Calculated properties

Heusler Ni2MnSb (Fm-3m) by r²SCAN => theoretical energy gap 0.00 eV
Ca3O2(OH)2 (R-3m, No. 166) by HSE06 => theoretical energy gap 5.94 eV
Ca3Ga2N4 (C2/c, No. 15) by HSE06 => theoretical energy gap 3.18 eV
Ta3N4H (R-3m, No. 166) by HSE06 => theoretical energy gap 0.00 eV